elementary step Ni(PF3)4* → Ni(PF3)3* + PF3* on NiAl(110) (Al/Ni termination) precovered with 7.3 CH3 per nm², surface cell area 1.64 nm² / harmonic transition-state theory on rev-vdW-DF2 (remark: this method missed its lab check on clean surfaces' barriers; may be too fast, as any rise to the separated fragments isn't counted) / decadic logarithm of the forward rate coefficient in s⁻¹ at 200 °C: 0.5 / decadic logarithm of the forward rate coefficient in s⁻¹ at 300 °C: 2.9 / decadic logarithm of the forward rate coefficient in s⁻¹ at 400 °C: 4.6 / log10 of the reactive uptake coefficient at 300 °C, excluding site blocking by the layer: -10.2
gas-phase ion-pair formation e⁻ + GaMe2(hmds) → GaMe(hmds)⁺ + CH3⁻ + e⁻, hmds: bis(trimethylsilyl)amido / r2SCAN-D4//ωB97X-D3(BJ) (remark: not checked against measurements) / thermochemical onset at 0 K: 8.58 eV
m-HfO2(001) between two Ti3AlC(001) contacts, Al atom (bonded to 11 Ti at 2.81 to 2.97 Å; 3.1 Å from the defect's centre; 4.1 Å into the electrode from the electrode's other outer plane) at a Ti vacancy (4.1 Å into the electrode from the electrode's outer plane) in a stack / r2SCAN ΔSCF (remark: atoms' shifts narrowly missed their lab check; one small model of the interface; the stack's own moments are left out; the frozen core made Al's shifts 12% off in test molecules) / Al 2p core-level shift relative to the mean binding energy inside the defect-free electrode: -0.17 eV
otherwise clean AlN(10-10) surface, reaction SiH3* → SiH2* + H* (decomposition of an adsorbed fragment; the group's H moves to a surface Al atom that is three or more bonds from its site, and its Si atom bonds to a surface N atom that is two bonds from its site) at two bonded surface atoms (Al-H and N-SiH3), 1.23 nm² supercell / RPBE//r2SCAN+rVV10 (remark: r2SCAN+rVV10 missed its lab check on barriers) / Ea: 1.15 eV / Ea (reverse): 0.24 eV
a single Fe adatom on bare C54-TiSi2(001), including any reaction with the surface / r2SCAN+rVV10 (remark: this method missed its lab check; may include a change of the surface itself; it reacts with the surface, and a lower structure may well be missing; the thin slab distorts; the surface is metastable, as it has a lower form) / binding energy relative to the free atom (positive = bound): 5.01 eV
single Mn adatom at a type-A step edge (square microfacet) of Re(0001) / r2SCAN+rVV10 (remark: functionals disagree on its spin) / energy change for attachment to the step from the lower terrace, relative to the terrace site: -0.858 eV
α-cristobalite SiO2(101) surface with 4.9 single silanol groups per nm², band of the Si-O stretch of OH bonded to Ru and Si (mixed with the C-C stretch of CH2 bonded to two C; 2 modes per cell) at the reacting site after the step Ru(chd)(CO)3 → Ru(chd)(CO)2* + CO (chd = 1,3-cyclohexadiene), cell area 1.6 nm² / PBEsol (remark: not checked against measurements; the product may have lower forms) / IR band intensity per simulation cell (electric field along the surface normal): 110 km/mol
a Ge dangling bond (backed by two Si and one Ge) with added F near the interface of SiO2 on relaxed Si0.75Ge0.25(001), 1.4 Å into the Si0.75Ge0.25 from interface 1 / HSE06 (remark: one site in one model; the site was built around H, so may be tight; a lower structure may be missing; not checked against measurements) / binding energy of F relative to a free F atom (positive if bound), charge state 0 before and after binding: 4.46 eV / binding energy of F in the p-type limit (EF at the Si0.75Ge0.25 VBM, free-atom reference, positive if bound): 4.30 eV / fluorine binding energy referenced to the isolated atom (Fermi energy at the center of the Si0.75Ge0.25 bandgap, positive if favorable): 4.46 eV / binding energy relative to an isolated F atom with the Fermi level at the conduction band minimum of Si0.75Ge0.25 (positive = bound): 4.25 eV
clean Rh(111) surface, band of the symmetric B-F stretch of F bonded to B (one mode per cell) at the reacting site before the step F* + BF2* → BF3 (earlier: BF3 dissociates at its bond to F), cell area 1.0 nm² / r2SCAN+rVV10 (remark: such values missed their lab check in r2SCAN+rVV10) / harmonic vibrational frequency: 1024 cm⁻¹
cubic BAs in F-43m, Ge_As substitutional defect at a 30° Shockley partial with B core, Burgers vector 1/6⟨112⟩, line along ⟨110⟩, glide plane (111), core structure: glide set, with its core atoms paired along the line, one defect per 13.5 Å of line / HSE06 on r2SCAN geometries (remark: not checked against measurements) / equilibrium charge state q at the dislocation core for EF = E_VBM + Eg/2: -1 e / ground-state charge of the defect in bulk material away from the dislocation, EF at the middle of the band gap: -1 e
clean Al(111) surface, N atom (in NH2; bonded to 2 H, and to 2 Al of the surface) of the adsorbed product of the step NH3 → NH2* + H* (NH3 dissociates at a bond to H), adsorption density 0.91 nm⁻² / PBEsol ΔSCF on r2SCAN+rVV10 geometries (remark: not checked against measurements; the product may have lower forms) / XPS chemical shift of N 1s vs. N bonded to 3 H in NH3(g) (adsorbate-free surface work function added): -2.79 eV
tetragonal ZrSiO4 in I41/amd, F_{O}-V_{O}, charge -2, spin 1/2, about Cs symmetry, nucleus: Zr with 7 O at 2.23 to 2.79 Å and 1 Si at 2.52 Å, with the most spin / r2SCAN on HSE06 geometries (remark: not checked against measurements) / CQ(⁹¹Zr): 13.7 MHz
monoclinic InGaZnO4 in P2/m, Al_{Ga}-V_{Ga}, cation-ordered structure, total magnetic moment 0 μB for q = -1 and 1 μB for q = -2, metastable configuration at q = -1 / DD-r2SCAN (remark: one charge is never the lowest (negative U); a lower electronic state was found; such values missed their lab check) / vertical emission energy for radiative electron capture at charge state -1: 3.29 eV / vertical photoionization energy for hole emission from charge state -1: 0.79 eV
amorphous In-Ga-Zn oxide (In:Ga:Zn = 4:2:3), O vacancy holding one H (charge 0; as H on metal; the missing O was bonded to 3 In and 1 Zn; nearest metals In at 1.9 Å, In at 2.4 Å, Zn at 2.5 Å, In at 2.6 Å and Zn at 3.6 Å) / HSE06 (remark: not checked against measurements; a learned potential made the glass; it may ionize in a larger cell) / energy measured from the midpoint of the two neighbouring charge states' energies (never thermodynamically stable if positive): 1.14 eV
reaction Co(tmeda)Cl2* + O* → Co(CH3N(CH3)CH2CHN(CH3)CH3)Cl2* + OH* on Co(0001), tmeda: tetramethylethylenediamine / rev-vdW-DF2 (remark: this method puts whole depositions too far uphill; a bond is so stretched that an adsorbate may be little more than its pieces) / ΔE of reaction with adsorbates at infinite separation: 1.16 eV
monoclinic Ga2O3, Ge_{Ga}-Zn_{Ga}, charge +1, spin 1/2, on the Ga site with 4 O at a mean 1.84 Å and the Ga site with 4 O at a mean 1.84 Å, about C1 symmetry, nucleus: Ga with 4 O at 1.81 to 1.91 Å, 1.91 Å from the atom with the most spin / HSE06 / CQ(⁶⁹Ga): 30.0 MHz / η: 0.74 / Voronoi spin population of the atom: -0.006 electrons / net s-electron spin within the atom's projector augmented-wave sphere: -0.004 electrons / p contribution to the site's PAW-sphere spin magnetisation: -0.008 electrons / integrated d spin density inside the atomic PAW sphere: 0.004 electrons
PtAl2 in Fm-3m, Na on Pt's site / r²SCAN / q_Bader(Na): 0.77 e / μ(Na): 0 μ_B / trace of the relaxation volume tensor: 8.0 Å^3 / shortest sodium-aluminum distance: 2.87 angstrom / shortest sodium-platinum distance: 2.95 angstrom
amorphous oxide of Ga and Zn in the atomic ratio 2:1, O atom (bonded to 2 Ga and 1 Zn; 3.43 Å from the defect) at an O vacancy with two H 3.4 and 5.8 Å away (charge +2; as one H on metal and a hydroxyl; the missing O was bonded to 2 Ga and 1 Zn; the metals nearest to the vacant site are Ga at 1.7 Å, Ga at 2.0 Å, Zn at 2.2 Å, Ga at 3.3 Å and Zn at 3.4 Å) / r²SCAN (remark: not checked against measurements; a learned potential made the glass; includes a lasting rearrangement of the glass; without the cell's charged background, about 0.2 eV higher per unit of positive charge; with the core hole its sign may differ) / initial-state chemical shift of the O 1s binding energy from its mean in the defect-free film: 0.28 eV / initial-state ΔBE(O 1s) vs. the same atom without the defect: 0.01 eV
gas-phase dissociative ionization e⁻ + Hf(NH2)(NMe2)2 → Hf(NH2)(NMe2) + NMe2⁺ (rearranged) + 2 e⁻ / B2GP-PLYP-D3(BJ)//ωB97X-D3(BJ) (remark: not checked against measurements) / thermochemical onset at 0 K: 9.55 eV
dangling bond on an As atom bonded to three Ga, near the HfO2–GaAs(110) interface, 1.2 Å into the GaAs from interface 2, the lower (110) face of GaAs against HfO2, total charge 0, reaction: As-H → bare As + H in a nearby bond / HISS (remark: one path at one site in one model; the bonds that change differ from those named; not checked against measurements) / forward activation energy: 1.66 eV / ETS − EFS: 1.66 eV / reaction energy (negative = exothermic): -0.01 eV
tetragonal NbAl3 in I4/mmm, vacancy-mediated Pt diffusion, occupying the Al lattice site, associated with a missing Al atom / r²SCAN (remark: not checked against measurements) / Eb(solute–vacancy), with Eb > 0 for attraction: -0.21 eV
gas-phase dissociative ionization e⁻ + Me2S → SMe⁺ (rearranged) + CH3 + 2 e⁻, parent molecule: dimethyl sulfide / ωB97M-V//ωB97X-D3(BJ) (remark: not checked against measurements) / thermochemical onset at 0 K: 10.97 eV
cubic Y2O3 in Ia-3, F on O's site, net spin 0 μB at charge +1 and 1 μB at charge 0 / DD-r2SCAN / mass-weighted lattice relaxation ΔQ between the +1 and 0 charge states: 2.95 amu^½ Å / largest shift in atomic position between the relaxed +1 and 0 charge states: 0.18 angstrom
freestanding Hf0.5Zr0.5O2 membrane with (111) faces and 3 cation layers, derived from the polar oIII polymorph (Pca2_1), polarized along c, alternating planes of hafnium and zirconium, 4 oxygen per 45 Å² of each face exchanged for 2 fluorine apiece / r2SCAN+rVV10 (remark: not checked against measurements; it may have no barrier to the lower form; only metastable; the k-mesh can miss a band edge) / electron affinity (negative polarization face): 5.26 eV